Computed values

Calculations on Sr3MgFe2O9 (strontium magnesium iron oxide) [P-3m1] (biaxially strained by -4.5% in the (0001) plane) with PBEsol+DMFT yield a largest paramagnetic-state d-shell local moment at long times of 2.806 μB and a largest instantaneous d-shell magnetic moment of 3.078 μB.